Simulation summary

| Crystal | Space group | Theory | Volume per atom [A^3/atom] |
|---|---|---|---|
| Ga2PAs | P3m1 | r²SCAN | 21 |
| AgBi3S6 | P-1 | PET-OMAD-S (machine-learned potential) | 24 |